Calculated properties

formula	space group	case	method	remark	surface energy [J/m2]
RhLaC(113) surface	P42/mmc, No. 131	-	DFT (r2SCAN)	-	1.4
GaLuCs2O4(001) surface	P1, No. 1	-	DFT (r2SCAN)	may be polar	0.7
BF12C2ClO2(011) surface	P1, No. 1	-	r2SCAN+rVV10	-	0.1
VPd3	P63/mmc	(0001) surface	DFT (r2SCAN)	-	1.6
RbTeO3	C2/c	(10-1) surface	DFT (r2SCAN)	-	0.3
LaTlTeSe(211) surface	F-43m, No. 216	-	r2SCAN+rVV10	-	0.6
NbHfBa2O6(111) surface	Fm-3m, No. 225	-	DFT-PBEsol	-	1.6
MoWS4(0001) surface	P-6m2, No. 187	-	r2SCAN+rVV10	-	0.2
Cr11Rb8Cs2Te16(010) surface	Cm, No. 8	-	DFT (r2SCAN)	-	0.1
FeRe2Mo4Ta3(113) surface	P4/mmm, No. 123	-	DFT (r2SCAN)	-	3.3
BaSbTe3	P21/c	(100) surface	DFT (r2SCAN)	-	0.1
HgK2GeTe4(100) surface	I-42m, No. 121	-	DFT (r2SCAN)	-	0.2
CaSr3B8O16(010) surface	P-1, No. 2	-	DFT (r2SCAN)	-	0.4
IrGeP(100) surface	Pmn21, No. 31	-	DFT (r2SCAN)	-	1.6
W7N(110) surface	I4/m, No. 87	-	DFT (r2SCAN)	-	3.3
Be2TeSe(100) surface	Pna21, No. 33	-	DFT (r2SCAN)	-	0.4
RuSi7(02-21) surface	R-3, No. 148	-	DFT (r2SCAN)	-	1.2
PbTi3O7	P21/m	(010) surface	DFT (r2SCAN)	-	0.8
Cs3AlBi2	C2/m	(20-1) surface	r2SCAN+rVV10	-	0.2
MoBa2O5(101) surface	I4cm, No. 108	-	DFT (r2SCAN)	-	0.4
Ag2Mg5Sb4(001) surface	I-4, No. 82	-	DFT (r2SCAN)	-	0.6
In2CdLi(111) surface	P4/mmm, No. 123	-	DFT (r2SCAN)	-	0.5
BiGe2O6(2-1-12) surface	P-31m, No. 162	-	r2SCAN+rVV10	-	1.1
ReMo4Si3(110) surface	I4/mcm, No. 140	-	DFT (r2SCAN)	-	2.4